DFT results

Compound & Symmetry & Case & Functional & Remark & Work function [eV] \\
\hline
intermetallic RuCo2Ni2 & C2/m & (100) slab, film thickness 10.8 Å & r2SCAN & doubtful & 4.76 \\
intermetallic Ti4Co5Cu & P4/mmm & (101) slab, film thickness 8.7 Å & PBEsol & - & 3.85 \\
zirconium niobium nitride (Zr3Nb2N5) & C2/m & (100) slab, film thickness 13.8 Å & r2SCAN & - & 4.55 \\
UAsS & P4/nmm & (100) slab, film thickness 5.7 Å & r2SCAN & - & 3.96 \\
intermetallic Cu5Zn2Al & I4/mmm & (100) slab, film thickness 9.3 Å & PBEsol & - & 4.61 \\
intermetallic Ru3Ir2NiAl2 & - & slab cut parallel to the (110) plane, slab thickness of about 8 Å, indexed in the ordered cell, Al atoms nearest the surface replaced with Cu & HSE06 & - & 4.95 \\
TaFeGe & P63mc & (11-20) surface, 6.1 Å film & r2SCAN & - & 4.56 \\
intermetallic MgZnIn & - & slab cut parallel to the (11-20) plane, ~9 Å thick, outermost In replaced by Tl & optB86b-vdW & - & 4.14 \\